According to LC-ωPBE-D3(BJ)/SMD//B3LYP-D4, the solution-phase reaction SiF₃(OGa(OH)₂(H₂O)) + H₃PO₄ = SiF₃(OP(O)(OH)₂) + Ga(OH)₃(H₂O) (as written, in water) (in pure water, 1 M undissociated molecules, continuum solvation only) (remark: checked against only a few measurements) has a free-energy change ΔG from reactants to products at 25 °C of 45.9 kJ mol⁻¹.